Crystal; Symmetry; System; Method; Remark; Result
Hf2CoAl8; P4/mmm; Ti substituting for Hf, 1 in 8; r²SCAN; -; density of states within about 0.4 eV of the Fermi level 0.366 states/eV per atom
tetragonal PbTiO3; P4mm; Ir substituting for Pb, 1 in 8; r2SCAN+rVV10; doubtful: the run may have ended in a false, metastable or unconverged electronic or spin state; largest spin moment on one atom 0.575 μB
AlY6Te2; P-62m; -; LDA; -; calculated band gap 0.00 eV
Co2CuTe4; I41/amd; Sb(Te) center, site fraction 1/16; r2SCAN+SOC; -; density of states within about 0.4 eV of the Fermi level 0.350 states/eV per atom